Calculated properties

We ran RPBE on titanium nitride (TiN) [Fm-3m] (shear plane (111), shear direction [11-2], remaining stresses zero) (remark: not checked against measurements; in r2SCAN an instability sets in before the peak) and found that its engineering shear strain γm corresponding to the stress maximum is 42 %.